{"compound": "Ru", "space_group": "P63/mmc", "system": "randomly placed Ti atoms on Ru sites, 3.1 per 100 lattice sites", "method": "PBEsol", "shortest distance from Ti to the nearest Ti [Å]": 2.75, "shortest distance from Ti to the nearest Ru [Å]": 2.57, "shortest distance from Ru to the nearest Ru [Å]": 2.57}